Computed values

- CsRbCa2H6 (cesium rubidium calcium hydride) in Fm-3m, cubic: r2SCAN meta-GGA heat of formation -0.50 eV atom⁻¹
- Nb6PtGe in Pm-3: r2SCAN meta-GGA heat of formation -0.37 eV atom⁻¹
- ZnInPS in R3m, rhombohedral: HSE06 hybrid DFT heat of formation -0.59 eV atom⁻¹
- LiAlGe (lithium aluminum germanide) in P4/nmm, tetragonal: r2SCAN meta-GGA heat of formation -0.28 eV atom⁻¹
- CdGeAs2 in Pna21: r²SCAN+rVV10 heat of formation -0.13 eV atom⁻¹ [observed: CdGeAs2 (I-42d): formation enthalpy = -64.8 kJ/mol]
- intermetallic KAgAu in Pmma, orthorhombic: r²SCAN+rVV10 heat of formation -0.10 eV atom⁻¹
- ZnIn2Ga2As4Te in R3m, rhombohedral: r²SCAN+rVV10 heat of formation -0.39 eV atom⁻¹
- BaMgHgSb2 in P3m1: HSE06+D3 heat of formation -0.73 eV atom⁻¹
- Ta6Bi2O (tantalum bismuth oxide) in P-4m2, tetragonal: r²SCAN+rVV10 heat of formation -0.19 eV atom⁻¹
- Sc3HfTe4 (scandium hafnium telluride) in P-3m1, trigonal: r2SCAN meta-GGA heat of formation -1.13 eV atom⁻¹
- BaSrBiAlO6 in F-43m, cubic: r2SCAN meta-GGA heat of formation -2.45 eV atom⁻¹
- MgSb2Te4 in R-3m, rhombohedral: r²SCAN+D4 heat of formation -0.37 eV atom⁻¹
- Te3Se3 in R3, rhombohedral: HSEsol heat of formation 0.00 eV atom⁻¹
- BaCr2VO6 (barium chromium vanadium oxide) in Cmcm, orthorhombic: r²SCAN+U heat of formation -2.61 eV atom⁻¹
- CsIr3Te8 (cesium iridium telluride) in P-1, triclinic, no spin: r2SCAN meta-GGA heat of formation -0.41 eV atom⁻¹
- Sc2Mo7C9 in P-6m2: r2SCAN meta-GGA heat of formation -0.28 eV atom⁻¹
- Hf2TiN in Immm: r2SCAN meta-GGA heat of formation -1.02 eV atom⁻¹
- intermetallic PaOs2 in P63/mmc, hexagonal: r2SCAN meta-GGA heat of formation -0.30 eV atom⁻¹
- Cs2Au6Br (cesium gold bromide) in P-3, trigonal: optB86b-vdW heat of formation -0.46 eV atom⁻¹
- intermetallic Ni2Be in I4/mmm, tetragonal: r2SCAN meta-GGA heat of formation -0.28 eV atom⁻¹
- Hf5Ge3N in P63/mcm, hexagonal: r2SCAN meta-GGA heat of formation -1.06 eV atom⁻¹
- rhombohedral K2Sn2O3: r²SCAN+rVV10 heat of formation -1.63 eV atom⁻¹
- Cu2Pd3O8 (copper palladium oxide) in C2/m, monoclinic: r²SCAN+U heat of formation -0.54 eV atom⁻¹
- TiWN3 in Imm2: r2SCAN meta-GGA heat of formation -0.97 eV atom⁻¹
- K2SiS4 in C2, monoclinic: r2SCAN meta-GGA heat of formation -1.10 eV atom⁻¹
- Pb4Sb3 in R-3m: rev-vdW-DF2 heat of formation 0.03 eV atom⁻¹
- magnesium ditantalate in P42/mnm, tetragonal: r2SCAN meta-GGA heat of formation -3.13 eV atom⁻¹
- Cs3ReO5 in P212121: r²SCAN0 heat of formation -1.86 eV atom⁻¹
- LuLF in Pnma, orthorhombic: r2SCAN meta-GGA heat of formation -3.95 eV atom⁻¹
- ZnSc8Hf6N15 (zinc scandium hafnium nitride) in C2/m, monoclinic: r2SCAN meta-GGA heat of formation -2.00 eV atom⁻¹
- Sr2C3 (strontium carbide) in I-43d, cubic: r2SCAN meta-GGA heat of formation -0.10 eV atom⁻¹
- YTh2H6 in P-3m1: DFT (PBEsol) heat of formation -0.62 eV atom⁻¹